Computed values

Rb4P3Br3 (Cm) by GGA-PBE → formation energy -1.0 eV/atom
β-Ga2O3 (C2/m) by PBE+D4 (remark: doubtful: it includes the strain energy of another functional's geometry) → formation energy -1.9 eV/atom [measured: formation enthalpy -1079 kJ/mol]
TiWCo4 (F-43m) by GGA-PBE → formation energy -0.1 eV/atom
gamma-Sn3N4 by r²SCAN (remark: doubtful: it includes the strain energy of another functional's geometry) → formation energy 0.0 eV/atom
HfV (R-3m) by MACE-MPA-0 (machine-learned potential) → formation energy 0.4 eV/atom
InScN2 (C2/m) by revPBE → formation energy -0.6 eV/atom
VMn2Sn (Fm-3m) by MACE-MPA-0 (machine-learned potential) → formation energy 0.0 eV/atom
TiCr3O6 (R3) by GGA-PBEsol → formation energy -2.2 eV/atom
SnSi3 (R3) by GGA-PBE → formation energy 0.1 eV/atom
Hf2ZrGeO8 (Pmm2) by GGA-PBEsol → formation energy -2.9 eV/atom
NaLiLa2Hf4O12 (P1) by MACE-MPA-0 (machine-learned potential) → formation energy -3.5 eV/atom
ScNiF5 (Cmcm) by PBE+U → formation energy -3.3 eV/atom